[HSE06 hybrid DFT] tetragonal AgCuIn2Te4 (space group I-4), under 2 GPa: volume = 31.0 Å³/atom
[r2SCAN meta-GGA] LuAsS2 (space group Cm): compression modulus = 29 GPa